First-principles data

Ti-substituted Pca2₁ ZrO₂, 6.25% of cation sites, ε = -2% (biaxial), (001) film, Zr₃₀Ti₂O₆₄ SQS supercell, uniform P reversal, oxygen moving across the cation planes via a Pbcm structure; HSE06 on r²SCAN+rVV10 geometries (remark: not checked against measurements); ferroelectric switching energy barrier 129.9 meV per formula unit
the gas-phase dissociative electron attachment e⁻ + WOBr3 → WBr3 + O⁻; PBE0-D3(BJ)//ωB97X-D3(BJ) (remark: not checked against measurements); thermochemical threshold at 0 K 5.52 eV
amorphous In-Zn oxide (In:Zn = 2:1), H atom (of a hydroxyl; nearest O at 1.011 and 1.54 Å; its O has Zn at 2.00 Å (which has 4 O), In at 2.18 Å (6 O), In at 2.26 Å (6 O)) at interstitial H (charge +1; as a hydroxyl; nearest metals Zn at 2.3 Å, In at 2.6 Å, In at 2.7 Å, In at 2.8 Å and In at 2.8 Å); LAK on r²SCAN geometries (remark: such values missed their lab check, which had only other elements; a learned potential made the glass); NQCC C_Q for ²H 0.162 MHz; asymmetry parameter of the nuclear quadrupole interaction 0.09
intermediate of the gas-phase silylation Ir(acac)(CO)2 + SiH2Cl2 → Ir(SiHCl2)(CO)2 + Hacac, singlet, whose only reacting bonds are the old Ir-O and the new Ir-Si; Hacac: acetylacetone (enol), acac: acetylacetonate; ωB97X-D3(BJ); length of the Ir–O bond that is cleaved in the reaction 2.06 Å; Mayer bond order of the Ir–O bond broken in the reaction 0.76; length of the H–Si bond that is cleaved in the reaction 2.62 Å; Mayer bond order of the H–Si bond broken in the reaction 0.08; r(Ir–Si) for the bond made in the reaction 2.32 Å; MBO(Ir–Si) for the bond formed during the reaction 0.94
Bi adatom on Co(0001); transition-state theory on RPBE (remark: the same calculation in r2SCAN+rVV10 missed its lab check on barriers; only a scale, as the barrier is under 3 kT); jump rate per path along the easiest diffusion direction at 25 °C 2.7e+11 s⁻¹; jump rate per path along the easiest diffusion direction at 100 °C 3.3e+11 s⁻¹; jump rate per path along the easiest diffusion direction at 250 °C 4.1e+11 s⁻¹; jump rate per path along the easiest diffusion direction at 400 °C 4.7e+11 s⁻¹
Ge(001) surface with a 2×1 surface unit cell and Cl termination, reaction SiH3(g) + Cl* → SiH3Cl(g) (abstraction by a radical) at a surface Ge atom, surface supercell of 2.56 nm²; HSE06-D3(BJ)//r²SCAN+rVV10 (remark: not checked against measurements); reaction energy ΔE, separated reactants → separated products -1.04 eV; product-complex energy relative to the separated reactants (products adsorbed, not yet desorbed) -1.41 eV; E_des (product) 0.37 eV
a 6-atom Co cluster on Cu(111), lowest form found, unreacted with the surface; r²SCAN+rVV10 (remark: this method missed its lab check); E_b/n relative to isolated adatoms (positive = attractive) 0.61 eV; dissociation energy for loss of one atom as an isolated adatom 0.89 eV; per-atom atomisation energy of the adsorbed cluster into gas-phase atoms, leaving the clean slab 3.75 eV; ΔE of fission into supported clusters of size 4 and 2 1.40 eV; ΔE of fission into supported clusters of size 3 and 3 1.45 eV
an extra Ru atom in hydrogenated amorphous silicon carbonitride (SiCN:H) with 21% H, charge +2, Fermi level at mid-gap, mean over cells' lowest sites; PBEsol on r²SCAN geometries (remark: not checked against measurements; the glass is a bond-switching model; charge or spin leaves the guest in some cells; the guest binds to a flaw of the glass in some cells; the glass settled further in some cells; this method may prefer other sites); solution energy with respect to elemental bulk Ru 3.42 eV; E_sol (ref. free Ru atom) -4.35 eV
Al3Ir (space group P63/mmc); LAK (remark: not checked against measurements; the lattice has imaginary phonons at 295 K in one or more functionals); ρλ along the a axis at constant λ 34.6 ×10⁻¹⁶ Ω m²; (ρ₀λ)_c, constant mean free path 19.7 ×10⁻¹⁶ Ω m²; product of bulk resistivity and electron mean free path, averaged over current directions, with constant mean free path 27.7 ×10⁻¹⁶ Ω m²
monoclinic hafnium oxide, substitutional Rh impurity at the Hf site (Rh_Hf); r²SCAN (remark: this charge state isn't settled); shortest Rh–O separation, defect charge +3 1.90 Å; off-center distance of the Rh dopant, charge state +3 0.40 Å
hydrogenated amorphous silicon carbonitride (SiCN:H) with 39% H (modelled as Si36N22C28H54), one NO molecule, at one cell's lowest site, centred 2.76 Å from the nearest atom of the undisturbed glass, closest contact N to H 2.49 Å; rev-vdW-DF2 on r²SCAN+rVV10 geometries (remark: not checked against measurements; the glass is a bond-switching model; the search can miss sites where the gas takes an electron or reacts); E_sol (vs. free gas, < 0 if bound) -0.43 eV
clean Rh(111), surface Rh atom (bonded to 9 Rh, and to C of the adsorbate; 0.1 Å above the adsorbate-free surface's top heavy atom) beside intact adsorbed hexafluoroacetylacetone (enol), adsorbed at a surface density of 1.01 × 10¹⁴ per cm²; r²SCAN on r²SCAN+rVV10 geometries; net Bader charge of the rhodium atom in the ground state 0.04 e; Bader charge of Rh with the core hole (hole charge included) -0.08 e
Pca2_1 Hf₀.₅Zr₀.₅O₂ (011) slab in vacuum (8 cation layers), in-plane cell relaxed, areas from the as-cut cell, no adsorbates, polar axis along [001], Hf and Zr on alternating planes, faces identified by the as-cut polarization; PBEsol on r²SCAN+rVV10 geometries (remark: not checked against measurements; the film left that phase as it relaxed, and what it became depends on the search); surface excess energy per unit area relative to the parent crystal, averaged over both sides 0.940 J/m2; ΔE vs. bulk monoclinic (P21/c) 330.0 meV per cation; vacuum-level shift on going from the negatively to the positively polarised face 0.00 eV
gaseous YF, name: yttrium monofluoride; ωB97M-V//ωB97X-D3(BJ) (remark: more diffuse functions might bind the anion more); ΔE for anion relaxation from the neutral equilibrium structure -0.04 eV
H_i near the a-Al₂O₃/a-InGaZn₄O₇ interface, 3.9 Å from interface 2 in a-InGaZn₄O₇, bonded to 1 O for q = +1 and to 1 In + 1 Zn for q = -1; r²SCAN (remark: one site in one model; a metastable level in HSE06; the glass itself may hold the carrier; its depth differs with its charge; the same calculation in HSE06 missed its lab check); (0/-1) charge transition level above the VBM of amorphous InGaZn₄O₇ 0.49 eV
Si(001) with an overlayer of SiO₂, O atom (bonded to 1 H at 0.96 Å and 1 Si at 1.61 Å with an angle of 115°; 3.8 Å into the amorphous SiO2 from the interface) in a stack; r²SCAN ΔSCF on HSE06 geometries (remark: atoms' shifts narrowly missed their lab check; one small model of the interface); oxygen 1s binding energy minus its average over the interior of the amorphous SiO₂ layer -0.13 eV
α-cristobalite SiO₂(101) surface with 4.9 single silanol groups per nm², loss peak (mostly the antisymmetric Si-O stretch of O bonded to two Si) in the infrared difference spectrum (after less before, reacting groups only, field normal to the surface, 20 cm-1 line width) of the step O-SiH2I* + H2O → O-SiH2(OH)* + HI (earlier: SiH2I2 binds at O-H and loses I as HI), simulation cell of 1.6 nm²; r²SCAN+rVV10 (remark: not checked against measurements; the product may have lower forms); decrease in IR intensity per cell (single-line equivalent, matched by peak height) 220 km/mol
LiNi2Sn (space group Fm-3m), r2SCAN structure; LAK (remark: the lattice has imaginary phonons at 295 K in one or more functionals); ρ₀ × λ, isotropic constant electron mean free path 7.39 ×10⁻¹⁶ Ω m²
W(C₂H₅)F(a) → W(C₂H₅)(a) + F(a) on the W(110) facet; harmonic transition-state theory on rev-vdW-DF2 (remark: this method missed its lab check on barriers); log10 of the forward rate constant in s⁻¹ at 200 °C 1.2; log10 of the forward rate constant in s⁻¹ at 300 °C 3.2; log10 of the forward rate constant in s⁻¹ at 400 °C 4.6; log10(k_rev/s⁻¹) at 300 °C, per site at unit coverages 10.6
bromine transfer from adsorbed Ta(NH₃)Br₂ to the N-terminated ε-TaN(10-11) surface to form adsorbed Ta(NH₃)Br; optB88-vdW//rev-vdW-DF2 (remark: this method puts whole depositions too far uphill); reaction energy with each species adsorbed separately -0.37 eV
amorphous oxide with a metal composition of In:Ga:Zn = 2:2:1, O atom (bonded to 1 In, 1 Ga and 1 Zn at 1.84 to 2.06 Å), pristine structure from quench run 6; LAK on r²SCAN geometries (remark: such values missed their lab check; a learned potential made the glass); oxygen-17 quadrupolar coupling C_Q 4.28 MHz
gas-phase ion-pair formation e⁻ + TiCpBr → TiBr⁺ + Cp⁻ + e⁻; r²SCAN-D4//ωB97X-D3(BJ) (remark: not checked against measurements; an electronic state is unsure); thermochemical threshold at 0 K 9.81 eV
a 5-layer stack of BN in Ab Ca Bc Ca Ac stacking, sites lettered from the bottom, anions in capitals; LDA (remark: not checked against measurements); unit-cell parameter frozen at the single-layer value 2.489 Å; electrostatic potential difference (vacuum above minus vacuum below) -149.3 mV; P_2D (out of plane, positive upward) -1.322 pC/m
amorphous Si3N4 with 4.3 F and 4.3 NH per nm², reaction F* + RuO4 → RuO4F* (bound by one of its O in the place of that F), 1.16 nm² cell; optB88-vdW//r²SCAN+rVV10 (remark: r2SCAN+rVV10 missed its lab check on barriers; a higher saddle may lie on the way; its edge-sharing tetrahedra may be unusually reactive; one patch of a glass that a learned potential made; the slab has a lower form); transition-state energy relative to the adsorbed state 1.39 eV; transition-state energy referenced to the reactants at infinite separation 0.77 eV
[Zr(H₃SiO₄)(OH)₃(H₂O)₂] in water, distorted octahedral, singlet, ligand bound by 1 O, protonated at O ×3; ligand, in any protonation state: silicate; B3LYP-D4/C-PCM with no outer waters; O–H bond length for the most positively charged H 0.971 Å; ZPE 345.2 kJ mol⁻¹; CN of Zr 6
reaction Ru(Me-amd)* → Ru(CH3NC(CH3)NCH2)* + H* on Ru(0001), Me-amd: N,N'-dimethylacetamidinate; harmonic transition-state theory on optB88-vdW//rev-vdW-DF2 (remark: the same calculation in rev-vdW-DF2 missed its lab check on barriers); log10 of the forward rate constant in s⁻¹ at 200 °C 9.2; log10 of the forward rate constant in s⁻¹ at 300 °C 9.7; log10 of the forward rate constant in s⁻¹ at 400 °C 10.1; log10(k_rev/s⁻¹) at 300 °C, per site at unit coverages 5.3
process TiFCl₃(g) + e⁻ → TiFCl₂(g) + Cl⁺(g) + 2e⁻; B2GP-PLYP-D3(BJ)//ωB97X-D3(BJ) (remark: not checked against measurements); thermochemical threshold at 0 K 16.87 eV
gaseous MnI(CO)5, name: pentacarbonyliodomanganese; B2GP-PLYP-D3(BJ)//ωB97X-D3(BJ) (remark: not checked against measurements; the double hybrid and the other functionals disagree; an electronic state is unsure); vertical IP 9.26 eV
trivalent Si center back-bonded to two Si atoms and one O atom near the Si(001)/HfSiO₄ interface, 0.6 Å into the Si from interface 2, the lower (001) face of Si against HfSiO4, total charge +1, reaction: Si-H + H on an anion → bare Si + H2; r²SCAN (remark: one path at one site in one model; the same calculation in HSE06 missed its lab check); energy at the top of the reaction barrier, taking an isolated uncharged dangling bond plus free H₂ plus a hole at the silicon valence-band top as zero 0.14 eV; final-state energy E_FS measured from the separated neutral dangling bond, gas-phase H₂ and hole at the top of the Si valence band -0.04 eV
In-Ga-O in the amorphous phase (In:Ga at. ratio 3:1), In atom (bonded to 6 O; 3.79 Å from the defect) at interstitial H (charge +1; as a hydroxyl; nearest metals In at 2.4 Å, Ga at 2.7 Å, In at 2.7 Å, In at 2.8 Å and In at 2.9 Å); r²SCAN (remark: such values missed their lab check, which had only other elements; a learned potential made the glass); ¹¹⁵In NMR quadrupolar coupling parameter C_Q 151 MHz; asymmetry parameter of the nuclear quadrupole interaction 0.77
the reaction Al(EtCp)(CH3)* → Al(EtCp)* + CH3* on Al/Ir-terminated IrAl(110); optB88-vdW//rev-vdW-DF2 (remark: this method puts whole depositions too far uphill); reaction energy with each species adsorbed separately 0.21 eV
SiO2 on the polar faces of GaN, O atom (bonded to 1 Si at 1.56 Å and 1 Ga at 1.78 Å with an angle of 143°; 5.1 Å from the defect's centre; 1.7 Å into the amorphous SiO2 from the interface at the N face (000-1) of GaN) at interstitial H (charge -1; 3.7 Å into the amorphous SiO2 from the interface at the N face (000-1) of GaN) in a stack; r²SCAN ΔSCF on HSE06 geometries (remark: atoms' shifts narrowly missed their lab check; one small model of the interface); ΔE_B(O 1s) referenced to the average line position inside the a-SiO₂ layer without the defect -1.75 eV